{"compound": "a-Ga-Zn-O (cation ratio Ga:Zn = 2:1)", "system": "O atom (bonded to 2 Ga and 1 Zn; 2.72 Å from the defect) at an O vacancy holding two H (charge +2; as one H on metal and a hydroxyl; the missing O was bonded to 2 Ga and 1 Zn; nearest metals Ga at 1.8 Å, Ga at 1.9 Å, Zn at 3.2 Å, Ga at 3.4 Å and Ga at 3.5 Å)", "method": "LAK on r²SCAN geometries", "remark": "such values missed their lab check; a learned potential made the glass", "¹⁷O NMR quadrupolar coupling parameter C_Q [MHz]": 4.48}
{"compound": "non-crystalline Ga2O3", "system": "O atom (bonded to 3 Ga; 3.65 Å from the defect) at an O vacancy holding one H (charge -1; as H on metal; the missing O was bonded to 3 Ga; nearest metals Ga at 1.4 Å, Ga at 1.5 Å, Ga at 2.6 Å, Ga at 2.8 Å and Ga at 3.4 Å)", "method": "HSE06 on r²SCAN geometries", "remark": "such values missed their lab check; a learned potential made the glass; the structure isn't a minimum in HSE06; metals trap two of the electrons", "¹⁷O NMR quadrupolar coupling parameter C_Q [MHz]": 6.67}
{"compound": "non-crystalline In2O3", "system": "O atom (bonded to 4 In; 3.28 Å from the defect) at an O vacancy (charge 0; the missing O was bonded to 3 In; nearest metals In at 1.8 Å, In at 2.0 Å, In at 2.6 Å, In at 3.5 Å and In at 3.8 Å)", "method": "HSE06 on r²SCAN geometries", "remark": "such values missed their lab check; a learned potential made the glass; the structure isn't a minimum in HSE06", "¹⁷O NMR quadrupolar coupling parameter C_Q [MHz]": -2.65}
{"compound": "amorphous indium gallium zinc oxide with an atomic ratio of In:Ga:Zn = 1:2:1", "system": "O atom (bonded to 1 In, 2 Ga and 1 Zn; 2.51 Å from the defect) at interstitial H (charge +1; as a hydroxyl; nearest metals Ga at 2.4 Å, Ga at 2.5 Å, Zn at 2.9 Å, In at 3.1 Å and Ga at 3.2 Å)", "method": "r²SCAN", "remark": "such values missed their lab check; a learned potential made the glass", "¹⁷O NMR quadrupolar coupling parameter C_Q [MHz]": -2.21, "ηQ": 0.70}